Crystal	Space group	Case	Method	Shortest Ni–N separation, defect charge -1 [Å]	Displacement of Ni from the lattice site in charge state -1 [Å]	Shortest Ni–N separation, defect charge -2 [Å]	Displacement of Ni from the lattice site in charge state -2 [Å]
C1 N4 Si2	No. 41	$\mathrm{Ni_{Si}}$ center	r2SCAN meta-GGA	1.84	0.16	1.91	0.28